Computed values

Np2TaRh9 (space group P-3m1); HSE (remark: doubtful); energy of mixing from NpRh3 and TaRh3 in the Pm-3m structure: -3.777 meV/atom